Q: What does DFT (r2SCAN) give for ThCr2Si2-type LaPd$_{2}$As$_{2}$?
A: The heat of formation is -1.00 eV/atom.